Simulation summary

AlBN2 in Pmn21, +2% biaxial strain in the (100) plane
functional: HSE06+BSE
Eb^exc of the direct-exciton ground state: 0.381 eV
refractive index at 589 nm including excitonic effects: 2.237

vacancy-ordered double perovskite HfRb2Cl6 in Fm-3m
functional: DD-r²SCANH
calculated direct gap Eg,dir: 7.432 eV